First-principles data

r2SCAN+rVV10 gives the (111) surface of TiSnO3 (P21/m) (ending in Sn (out of SnO) over O, O, O (out of SnO) and Ti) a surface formation energy of 0.8 J m⁻².
r2SCAN+rVV10 gives the (001) surface of TlSn2Br5 (I4/mcm) (ending in half a plane of Tl over 2 Br) a surface formation energy of 0.2 J m⁻².
r2SCAN+U+rVV10 gives triclinic Cr3In2F8(121) surface (P-1) (outermost layer 4 F, subsurface InCr) a surface formation energy of 0.3 J m⁻².
DFT (r2SCAN) predicts that orthorhombic Nb4Ti(111) surface (Fmmm) (outermost layer half a plane of Ti, subsurface Nb) has a surface formation energy of 2.4 J m⁻².
r2SCAN+rVV10 predicts that orthorhombic Bi2GeS4(001) surface (Pnma) (outermost layer 2 S, subsurface Ge) has a surface formation energy of 0.4 J m⁻².
DFT (r2SCAN) predicts that monoclinic HfSi2O6(110) surface (C2/c) (outermost layer O, subsurface HfO) has a surface formation energy of 1.0 J m⁻².
DFT (r2SCAN) predicts that tetragonal Al3CuP2Se2(114) surface (P-4m2) (outermost layer Al3CuP2Se2, subsurface Al3CuP2Se2) has a surface formation energy of 0.8 J m⁻².
DFT (r2SCAN) gives monoclinic Al6Sr13Si8O(001) surface (C2/m) (outermost layer half a plane of SrO, subsurface Si) a surface formation energy of 0.8 J m⁻².
DFT (r2SCAN) gives trigonal FeMnGe(10-11) surface (P-3m1) (outermost layer half a plane of Mn, subsurface Fe) a surface formation energy of 1.4 J m⁻².
r2SCAN+U predicts that the (11-20) surface plane of rhombohedral barium hexafluoronickelate(IV) (R-3m) (outermost layer 2 F, subsurface BaNiF2) has a surface formation energy of 0.3 J m⁻².
DFT (r2SCAN) gives orthorhombic calcium zirconate(001) surface (outermost layer 2 O, subsurface O) a surface formation energy of 1.3 J m⁻².
r2SCAN+U predicts that Tutton salt Cs2Cr(SO4)2·6H2O(10-2) surface (outermost layer 2 H, subsurface O) has a surface formation energy of 0.2 J m⁻².
DFT (r2SCAN) gives the (10-11) surface of Ta5Al3C (P63/mcm) (ending in half a plane of TaAl over TaAl and Ta2C) a surface formation energy of 2.7 J m⁻².
r2SCAN+rVV10 gives the (101) surface of BaP4Te2 (Pnma) (ending in half a plane of Te over Ba) a surface formation energy of 0.4 J m⁻².
DFT (r2SCAN) predicts that orthorhombic RuSm3(001) surface (Pnma) (outermost layer Ru, subsurface Sm) has a surface formation energy of 1.1 J m⁻².
DFT (r2SCAN) gives tetragonal Ga3Mn(111) surface (P4_2/mnm) (outermost layer half a plane of Ga, subsurface Ga) a surface formation energy of 1.1 J m⁻².
DFT (r2SCAN) predicts that orthorhombic TiP2S6(100) surface (Fdd2) (outermost layer half a plane of S, subsurface S, P, 2 S, Ti, half a plane of S and S) has a surface formation energy of 0.2 J m⁻².
r2SCAN+rVV10 gives the (10-2) surface of BaBi2 (P21/m) (ending in Bi over BaBi) a surface formation energy of 0.5 J m⁻².
r2SCAN+rVV10 predicts that monoclinic TiSrBaSe4(10-1) surface (P2_1/m) (outermost layer Sr, subsurface Se) has a surface formation energy of 0.4 J m⁻².
r2SCAN+rVV10 gives monoclinic Bi3PS3(001) surface (P2_1/m) (outermost layer Bi, subsurface 2 S) a surface formation energy of 0.3 J m⁻².
DFT (r2SCAN) predicts that monoclinic Ta2Sm2O7Cl2(001) surface (C2/m) (outermost layer O, subsurface SmO2) has a surface formation energy of 1.3 J m⁻².
r2SCAN+rVV10 gives monoclinic WBaS4(011) surface (P2_1/c) (outermost layer S, subsurface S, Ba, W and S) a surface formation energy of 0.3 J m⁻².
DFT (r2SCAN) predicts that the (0001) surface of Sc5Ge3S (P63/mcm) (ending in half a plane of Sc2S over Sc3Ge3) has a surface formation energy of 1.3 J m⁻².
r2SCAN+rVV10 predicts that orthorhombic Cd3TeSe2(010) surface (Fdd2) (outermost layer Se, subsurface Cd2Te) has a surface formation energy of 0.4 J m⁻².
r2SCAN+U gives quadruple perovskite Fe4Cu3YO12(100) surface (Im-3) (outermost layer half a plane of Fe, subsurface 2 O) a surface formation energy of 1.9 J m⁻².
DFT (r2SCAN) gives orthorhombic SnLa2S5(100) surface (Pbam) (outermost layer S, subsurface S and La) a surface formation energy of 0.5 J m⁻².
DFT (r2SCAN) predicts that triclinic Al2MgCa2Si3O12(100) surface (P-1) (outermost layer 2 O, subsurface MgAlO2) has a surface formation energy of 1.0 J m⁻².
DFT (r2SCAN) gives tetragonal Sn6Ru4Y(101) surface (I-42m) (outermost layer half a plane of YSn, subsurface Sn) a surface formation energy of 1.5 J m⁻².
DFT (r2SCAN) gives hexagonal Fe2Mn3Si3(0001) surface (P6_3/mcm) (outermost layer half a plane of Fe, subsurface Mn3Si3) a surface formation energy of 1.9 J m⁻².
r2SCAN+rVV10 predicts that cubic ordered Mg0.75Zn0.25Te(210) surface (P-43m) (outermost layer half a plane of MgZn, subsurface Te) has a surface formation energy of 0.7 J m⁻².
DFT (r2SCAN) predicts that triclinic Li2Rb2GeO4(010) surface (P-1) (outermost layer O, subsurface Rb) has a surface formation energy of 0.5 J m⁻².
r2SCAN+rVV10 predicts that tetragonal ordered In0.5Al0.5Sb(110) surface (I-42d) (outermost layer Sb, subsurface InAl) has a surface formation energy of 0.7 J m⁻².